{"formula": "homogeneous gas reaction RhCl3 + SiCl3 → RhCl2 + SiCl4 (abstraction route)", "xc": "ωB97M-V//ωB97X-D3(BJ)", "remark": "this method missed its lab check on activation energies; a ground state's spin is unsure", "activation enthalpy ΔH‡ at 298 K for the doublet pathway from isolated reactants [kJ mol⁻¹]": -36.0}